According to MACE-MPA-0 (machine-learned potential), monoclinic MoO5P (C2/c, no. 15) has a softest optical mode frequency at q = 0 (negative if unstable) of -152.9 1/cm. According to TM, orthorhombic NbSn2 (Fddd, no. 70) has an electronic density of states near the Fermi level (within about 0.4 eV) of 0.529 states/eV per atom. According to r²SCAN+rVV10, trigonal Se8SnTa2V (P3m1, no. 156) has an electronic density of states near the Fermi level (within about 0.4 eV) of 0.443 states/eV per atom, a spin polarisation near the Fermi level of 34.61 % and a max. atomic spin moment ms of 1.467 μB. At the PET-MAD-S 1.6 (machine-learned potential) level, monoclinic Mo2NbS3Se3 (Cm, no. 8) (remark: doubtful: it includes the strain energy of another functional's geometry) shows a formation enthalpy of -1.0 eV per atom.